Compound, Space group, Functional, Volumetric mass density [g/cm^3], Signed distance to the hull of all other phases (positive above) [meV atom⁻¹], Cohesive energy Ec [eV atom⁻¹], Electronic DOS g(EF) [per eV per atom]
Mg3Cu5As4, P4mm, DFT (PBE), 5.86, 21, 3.08, 0.32